crystal	symmetry	case	method	surface energy per unit area [J/m²]
AgBiTe (silver bismuth telluride)	C2/m	(001) face	r²SCAN+rVV10	0.49